DFT results

At the DFT-HSE06 level, K4Se3S [P3m1] shows a formation energy of -1.0 eV per atom.

At the PET-OMat-S (machine-learned potential) level, Ti2SeS [Imma] shows a formation energy of -1.2 eV per atom.